Simulation summary

## diamond cubic Si, B on a lattice site neighboring Ga on a lattice site (B_Si–Ga_Si), charge -1, spin 1/2, about C3v symmetry, nucleus: Si with 1 B at 2.05 Å and 3 Si at 2.39 to 2.40 Å, 2.05 Å from the atom with the most spin, mean of 3 alike
PBEsol on HSE06 geometries results
remark: probably depends on the cell's size; rough, as it's sensitive to the k-mesh; the isotropic part lacks core polarization
A_iso(²⁹Si): 4.26 MHz
b(²⁹Si) (A∥ = a + 2b): -1.39 MHz

## β-N4Si3, Ti at an interstitial site (Ti_i), charge +1, spin 3/2, about S6 symmetry, nucleus: Si with 4 N at 1.71 to 1.76 Å, 2.82 Å from the atom with the most spin, mean of 6 alike
HSE06 results
remark: the isotropic part lacks core polarization
A_iso(²⁹Si): -0.18 MHz
b(²⁹Si) (A∥ = a + 2b): -0.83 MHz

## 4H-CSi, substitutional Mn impurity at the Si site (Mn_Si), 4H polytype, charge +1, spin 1, on the hexagonal site of Si, about C3v symmetry, nucleus: Si with 4 C at 1.88 to 1.90 Å, 3.1 Å from the atom with the most spin, mean of 9 alike
HSE06 results
remark: may be spin-contaminated; the isotropic part lacks core polarization
A_iso(²⁹Si): -14.5 MHz
b(²⁹Si) (A∥ = a + 2b): -1.10 MHz

## quartz (O2Si) (P3221, #154), substitutional C impurity at the O site neighboring a substitutional C impurity at the Si site (C_O–C_Si), charge +1, spin 1/2, about C1 symmetry, nucleus: Si with 3 O at 1.60 to 1.62 Å and 1 C at 1.93 Å, 1.93 Å from the atom with the most spin
r²SCAN on HSE06 geometries results
remark: the isotropic part lacks core polarization
A_iso(²⁹Si): 46.5 MHz
b(²⁹Si) (A∥ = a + 2b): 1.83 MHz

## sinoite (N2OSi2), N vacancy (V_N), charge -2, spin 1/2, about C1 symmetry, nucleus: Si with 1 O at 1.68 Å, 2 N at 1.78 to 1.82 Å and 1 Si at 2.36 Å, 2.36 Å from the atom with the most spin
r²SCAN on HSE06 geometries results
remark: the isotropic part lacks core polarization
A_iso(²⁹Si): -32.4 MHz
b(²⁹Si) (A∥ = a + 2b): -9.86 MHz